DFT results

| formula | symmetry | system | functional | remark | substitution energy [eV] |
|---|---|---|---|---|---|
| tetragonal zinc orthotitanate | P4$_{3}$22, No. 95 | phosphorus atom occupying an oxygen lattice site (next to 1 Ti and 3 Zn), 1 in 16 | HSE | - | 5.97 |
| orthorhombic Hf$_{5}$Co$_{2}$Pt | Fmmm, No. 69 | gold atom occupying a platinum lattice site, 1 in 4 | r2SCAN+SOC | doubtful: it includes the strain energy of another functional's geometry | 1.28 |
| orthorhombic Cu$_{4}$ZnAl$_{3}$ | Pmma, No. 51 | indium atom occupying an aluminum lattice site (site 1 of 3), 1 in 12 | DFT-LDA | doubtful: it includes the strain energy of another functional's geometry | 0.95 |
| tetragonal Nb$_{4}$CuSi | P4/mcc, No. 124 | silver atom occupying a copper lattice site, 1 in 8 | SG4 | - | 1.15 |